Computed values

RPBE on rescaled r²SCAN geometries run on Cu [Fm-3m], Ru-O pair (Ru on Cu's site and interstitial O), 108-site supercell, 4.08 Å apart, sharing 1 host neighbour, O beside 6 Cu (remark: not checked against measurements) finished: binding energy of the complex (positive if association is favoured) = 0.016 eV